Simulation summary

At the r2SCAN level, NpAuPb2O8 (C2/m) shows a sizes of spin moments (with spin-orbit coupling, Np) of 0.83 μB and a net spin moment (with spin-orbit coupling) of 0.99 μB per formula unit. At the r²SCAN+U+rVV10 level, InMn2TlBr8 (C2/m) shows a sizes of spin moments (with spin-orbit coupling, Mn) of 4.37 μB.